With AM05, we obtain for ZrWN₂ (R3̄m) a DOS within ~0.2 eV of E_F of 0.454 states/eV per atom and an average electron speed at the Fermi level of 6.339 10⁵ m/s.

Calculations on Pt₂GeSi (Pmc2₁) (+1.5% uniaxial strain along [010]) with DFT-PBE yield a DOS within ~0.4 eV of E_F of 0.257 states/eV per atom.